Compound & Symmetry & Case & Method & Remark & Result \\
\hline
the reaction Mo((CH3)3CN)2(N(CH3)2)2* → Mo((CH3)3CN)(N(CH3)2)2* + (CH3)3CN* on Mo(110) precovered with 11.4 Si per nm² & - & 1.75 nm² cell & harmonic transition-state theory on RPBE//rev-vdW-DF2 & the surface itself rearranges; may be too fast, as any rise to the separated fragments isn't counted & log10 of the probability of reaction per surface impingement from the gas at 300 °C -29.5 \\
atomic Cl adsorbed on Ru/Si-terminated CsCl-type RuSi(110) precovered with 12.3 F per nm² & - & surface cell area 0.97 nm² & optB88-vdW//rev-vdW-DF2 & the same calculation in rev-vdW-DF2 missed its lab check on clean surfaces; the surface itself rearranges; the layer rearranges into a lower form than its reference; the layer has a lower arrangement that the search missed; may include a further rebuilding of the surface & adsorbate binding energy (negative = attractive) -2.81 eV \\
4H-SiC & P6₃mc & Ga–Cl complex (Ga_Si–Cl_C), 4H polytype, charge -1, spin 1/2, on the hexagonal site of C and the hexagonal site of Si, about C1 symmetry, nucleus: Si with 4 C at 1.89 Å and 1 Si at 2.63 Å, 2.63 Å from the atom with the most spin & DD-PBE0 on HSE06 geometries & rough, as it's sensitive to the k-mesh; the isotropic part lacks core polarization & isotropic hyperfine constant a(²⁹Si) -21.0 MHz; ²⁹Si anisotropic hyperfine parameter b (with A∥ = a + 2b) -1.58 MHz \\
a regular Si-O bond near the interface of SiO2 on Si(001) & - & 0.5 Å into the Si from interface 1, total charge 0, reaction: Si-O + H2O → Si-OH + H-O & r2SCAN+rVV10 & one path at one site in one model; not checked against measurements & Ea (forward) 1.49 eV; activation energy for the reverse reaction, Ea,r 0.76 eV; EFS − EIS 0.73 eV \\
hydroxylated bixbyite Y₂O₃(111) surface with 3.1 bridging OH/nm² & - & band of the skeletal bend at Mo bonded to Cl and three O (mixed with the skeletal bend at Y bonded to six O; Y-O stretch of O bonded to Mo and Y; 2 modes per cell) at the reacting site after the step O-H* + MoO2Cl2 → O-MoO2Cl* + HCl, cell area 1.9 nm² & r2SCAN+rVV10 & the product may have lower forms & portion of the band attributable to the stated motion 47 % \\
AlCo & Pm3̄m & random distribution of interstitial carbon, 11.8 defects per 100 lattice sites, initialized ferromagnetically, no phonons, orientationally averaged, Mott two-current model without spin mixing & PBEsol + Kubo-Greenwood & not checked against measurements; spin mixing could raise it; a cell changed shape, which a film might not allow; not fully relaxed & residual electrical resistivity 168 μΩ·cm; concentration-normalised residual resistivity of the defects 14 μΩ cm per % of sites \\
bare Au(111) & - & ordered monolayer of the amine C6H7N (R-NH2 → RNH2*, R = phenyl), 3.92 molecules per nm², 2 per cell & optB88-vdW on rev-vdW-DF2 geometries & not checked against measurements; without the herringbone reconstruction; not every molecule is bonded to the surface & average reaction energy per adsorbate (uncoated surface and gas as reference, negative = favourable) -1.07 eV \\
amorphous InGaZnO4 with 6.9 OH per nm² & - & band of the bend of OH bonded to Ga and In (the higher in wavenumber of 2 such; one mode per cell) at the reacting site before the step O-H* + O-HfCl3* → (O)2HfCl2* + HCl (earlier: HfCl4 binds at O-H and loses Cl as HCl), 1.2 nm² cell & r2SCAN+rVV10 & not checked against measurements; one small patch, and a learned potential made the glass & integrated IR absorption intensity per cell, polarised along the surface normal 6.4 km/mol \\
ligand exchange Sn(N(CH₃)₂)4 + SiH₂Cl₂ → Sn(N(CH₃)₂)3Cl + SiH₂ClN(CH₃)₂ in the gas phase & - & - & r2SCAN-D4//ωB97X-D3(BJ) & not checked against measurements & enthalpy of reaction at 298 K -80.5 kJ/mol \\
a Si vacancy near the interface of Si2N2O on Si(001) & - & 9.0 Å into the Si from interface 2, at a site bonded to 4 Si & hybrid DFT (HSE06) & one site in one model & total spin magnetization in charge state +1 1 μ_B; shortest Si–Si internuclear distance across the vacancy with defect charge q = +1 3.64 Å; largest Hirshfeld atomic magnetic moment, on Si, in charge state +1 0.38 μ_B \\
As dangling bond (backed by two Ga and one In) with O in place of the As near the interface of Al2O3 on In0.5Ga0.5As(110) & - & 0.6 Å beneath interface 1 in In₀.₅Ga₀.₅As, upper (110) In₀.₅Ga₀.₅As–Al₂O₃ interface & DFT (r2SCAN) & one site in one model; one charge is only metastable; the same calculation in HSE06 missed its lab check & defect transition level (+1/0) above EV of In₀.₅Ga₀.₅As -0.74 eV \\
*CH₃CH₂I → *C₂H₅ + *I on CO*-precovered Ru(0001), 9.8 CO* nm⁻² & - & surface cell area 1.02 nm² & rev-vdW-DF2 & not checked against measurements & energy of reaction with all species adsorbed separately -0.73 eV \\
amorphous GaZnO_x (Ga/Zn = 1/1) & - & Zn atom (bonded to 4 O at 1.93 to 2.11 Å), pristine, quenched model 7 & LAK on r2SCAN geometries & such values missed their lab check; a learned potential made the glass & ⁶⁷Zn quadrupolar coupling constant C_Q 39.4 MHz \\
amorphous-phase SrTiO₃ & - & reaction Sr-O + H2 → Sr-H + H-O of one molecule with one Sr-O bond, for cleavage of one typical Sr–O bond of length 2.59 Å, Sr center bound to 7 O, departing O bound to 1 Ti and 3 Sr, angles at O of 89°, 97° and 110° to the bond & r2SCAN+rVV10 & a learned potential made the glass; other bonds change too; reducing the cations instead may be far more favourable; the attacked bond doesn't fully break & zero-point vibrational energy (ZPVE) correction to the saddle-point energy relative to the free molecule and the gas-free glass 0.09 eV; ΔZPE of reaction (vs. free molecule + bare glass) 0.22 eV \\
amorphous InZnO_x (In/Zn = 1/3) & - & O atom (bonded to 4 Zn; 2.61 Å from the defect) at an O vacancy with one H 2.5 Å away (charge -1; as H on metal; the missing O was bonded to 1 In and 3 Zn; the metals nearest to the vacant site are Zn at 1.5 Å, Zn at 1.7 Å, In at 2.1 Å, Zn at 2.1 Å and Zn at 3.1 Å) & DFT (r2SCAN) & such values missed their lab check; a learned potential made the glass; it may ionize in a larger cell; metals trap two of the electrons, and in HSE06 such forms are almost never as stable as charge +1 & ¹⁷O NMR quadrupolar coupling parameter C_Q 1.73 MHz; EFG asymmetry parameter η 0.51 \\
an extra Si atom in amorphous Ta40W35Si25 & - & relaxed from the largest voids, mean over sites & DFT (r2SCAN) & not checked against measurements; a learned potential made the glass; the glass settled further at some sites & E_sol (ref. bulk Si) 0.07 eV \\
gaseous CoF(NH2) & - & name: amidofluorocobalt & G0W0@ωB97X-D3(BJ)//ωB97X-D3(BJ) & not checked against measurements & EB of occupied level 13 (numbered from the HOMO, degenerate levels grouped) 14.4 eV; EB of occupied level 14 (numbered from the HOMO, degenerate levels grouped) 14.8 eV; EB of occupied level 15 (numbered from the HOMO, degenerate levels grouped) 14.9 eV; EB of occupied level 16 (numbered from the HOMO, degenerate levels grouped) 16.0 eV; EB of occupied level 17 (numbered from the HOMO, degenerate levels grouped) 16.5 eV; EB of occupied level 18 (numbered from the HOMO, degenerate levels grouped) 16.6 eV \\
2H-MoS₂ (space group P63/mmc) doped with 2.3×10²¹ cm⁻³ fluorine occupying 6.25% of the sulfur sites & - & bulk layered crystal, periodic array of neutral dopants, at the undoped r2SCAN+rVV10 lattice, site symmetry m & r2SCAN+rVV10 & not checked against measurements; another form is close in energy, and other methods may prefer it & avg. NN bond length at the F atom 2.314 Å; shortest F nearest-neighbor distance 2.156 Å; longest F nearest-neighbor bond length 2.629 Å; magnitude of the F off-centring from the lattice site 0.34 Å; total moment μ_tot per dopant 1 μ_B; average first-shell distance around the replaced atom in the undoped lattice 2.405 Å \\
EtOH adsorbed on bare zinc-blende ZnS(110) & - & non-dissociative adsorption, θ = 0.82 nm⁻² & rev-vdW-DF2//r2SCAN+rVV10 & the same calculation in r2SCAN+rVV10 missed its lab check & electronic adsorption energy ΔE_ads, exothermic negative -0.94 eV \\
aqueous Cd–S oxidation reaction between H₂O₂ and the Cd(OH)(H₂O)₂–SH molecular cluster model of CdS & - & 3 additional explicit water molecules, 1 M etchant, stepwise oxidation, alternative to the lowest pathway found & ωB97M-V/SMD//B3LYP-D4 & this method missed its lab check; a structure keeps a stray imaginary mode; probably too high, as this functional overestimates saddles with a long O-O bond; the metal has fewer neighbors than in many solids, so may react far more easily than its film; the metal may hold too few waters; ωB97M-V's barriers on metals are below measured ones & Gibbs energy of activation at 25 °C taken as the largest increase from the reactants or any preceding minimum 135.3 kJ/mol \\
MgZnSe2 & P-4m2 & K on Mg's site, an ordered alloy & DD-RSH-CAM & this charge state isn't settled & K–Se nearest-neighbour bond length for charge +3 2.90 Å; K dopant offset from the lattice site at q = +3 1.41 Å; K–Se nearest-neighbour bond length for charge 0 2.94 Å; K dopant offset from the lattice site at q = 0 0.47 Å; K–Se nearest-neighbour bond length for charge -1 2.90 Å; K dopant offset from the lattice site at q = -1 0.18 Å \\
cubic BAs & - & H–Be complex (Hᵢ–Be_B), charge 0, Cs symmetry, local vibrational mode: the highest of 5, mainly a stretch of Be-H & DFT (r2SCAN) & - & harmonic vibrational wavenumber 1870 cm^-1; ω_harm (64-site cell, 1 k-point) 1876 cm^-1; harmonic frequency with the defect's H replaced by D 1372 cm^-1 \\
Si(100)-(2×1) slab with one OH at the same end of every dimer in a row and one H at the opposite end & - & C atom (in a molecule with no bond to the surface; bonded to 3 H and S) of intact adsorbed MeSO3H, θ = 0.85 nm⁻² & HSE06 ΔSCF on r2SCAN+rVV10 geometries & not checked against measurements; the surface is metastable, as it has a lower form; at best metastable, as a reacted form is lower & C 1s CLS (ref.: C bonded to 3 H and S in MeSO3H gas) -1.09 eV \\
α-Ga₂O₃:Si (R-3c) with Si_Ga on 3.12% of Ga sites, 1.3×10²¹ cm⁻³ & - & regularly spaced neutral dopants, constrained to the pristine r2SCAN cell, no SO coupling & DFT (r2SCAN) & the same calculation in HSE06 missed its lab check & theoretical shift in band-gap energy when the undoped host is given as many electrons, balanced by a uniform positive background charge -0.018 eV; electron optical effective mass (undoped host, same electron concentration, jellium background) 0.437 m0; Drude plasma frequency of the pristine host with the same electron concentration and a uniform compensating background 2.02 eV \\
ZrO₂ in the tetragonal P42/nmc structure with Ho replacing 12.5% of the cations, charge-balanced by vacancies on 3.12% of the O sites & - & zero pressure, one Zr₂₈Ho₄O₆₂ SQS & DFT (LDA) & not checked against measurements & average ion-clamped dielectric constant ε∞ 5.42 \\
Si0.5Ge0.5(100), with OH on each dimer's Si and H on its Ge, on alternate sides of the row & - & etch step (*GeH)(*Si)2Si(OH) + HF(g) + HF(g) → (*GeH)(*Si)2SiF + HF(g) + H2O(g) (HF replacing OH, with a second HF as the proton's relay), at the Si that starts bonded to O at 1.66, Si at 2.35, Si at 2.36 and Ge at 2.47 Å, whose 1.66 Å bond breaks, 1.22 nm² cell & transition-state theory on HSE06-D3(BJ)//r2SCAN+rVV10 with a ωB97M-V cluster correction & r2SCAN+rVV10 missed its lab check on barriers; one random arrangement of the alloy & log10 k (k in s⁻¹, reaction from the adsorbed state, 25 °C) -4.8; log10 k (k in s⁻¹, reaction from the adsorbed state, 250 °C) 2.2; log10 k (k in s⁻¹, reaction from the adsorbed state, 600 °C) 5.9 \\
vacancy-compensated Na-doped Pca2₁ Hf₀.₅Zr₀.₅O₂, Na on 6.25% of cation sites and vacancies on 4.69% of O sites & - & zero pressure, one Hf₁₅Zr₁₅Na₂O₆₁ SQS & DFT (r2SCAN) & not checked against measurements & average ion-clamped dielectric constant ε∞ 4.68 \\
monoclinic HfO₂ & - & Li–Lu complex (Liᵢ–Lu_Hf), charge 0, atom: Li with 5 O at 1.81 to 2.19 Å, 2 Hf at 2.44 to 2.83 Å and 1 Lu at 2.59 Å, part of the defect & HSE06 ΔSCF on r2SCAN geometries & such values missed their lab check, which had only other elements & Li 1s binding energy minus that of lithium substituting for hafnium in charge state -3 0.96 eV \\
W & Pm3̄n & interstitial S, S₂ partial pressure of 1 bar, provided no compound precipitates & RPBE on rescaled r2SCAN geometries & not checked against measurements & log10 of the sulfur solubility (atoms per host atom) at 100 °C -52.1; log10 of the sulfur solubility (atoms per host atom) at 400 °C -31.3; log10 of the sulfur solubility (atoms per host atom) at 800 °C -21.6 \\
TaN & P-6m2 & free-standing 1.3 nm thick (0001) film, 9 atomic layers, both faces Ta-terminated, with 6.7 N atoms/nm² adsorbed in an ordered layer on the top face, 300 K, current along [1-100] & PBEsol + non-self-consistent spin-orbit coupling on rescaled r2SCAN geometries & not checked against measurements; a slightly lower magnetic state may exist & ballistic Landauer conductance per unit width at μ − EF = -0.2 eV 8.35 G₀/nm; ballistic Landauer conductance per unit width at μ − EF = -0.1 eV 7.63 G₀/nm; ballistic Landauer conductance per unit width at μ − EF = +0.1 eV 6.20 G₀/nm; ballistic Landauer conductance per unit width at μ − EF = +0.2 eV 6.00 G₀/nm \\
RhSi & Pnma & vacancy-mediated Sb diffusion, Si sublattice, paired with V_Si, lattice parameters b < a < c & DFT (r2SCAN) & not checked against measurements & impurity–vacancy binding energy (positive if attractive) 0.41 eV \\
wurtzite ZnO doped with 8.33% Cd on the cation sites & - & (0001) film, -3% biaxial strain, one Zn₄₄Cd₄O₄₈ SQS & r2SCAN+rVV10 & - & V/N_cation 23.33 Å3; c/a lattice parameter ratio 1.709; average internal cell parameter u, in units of c 0.3642; mean in-plane stress (tensile positive) -6.3 GPa \\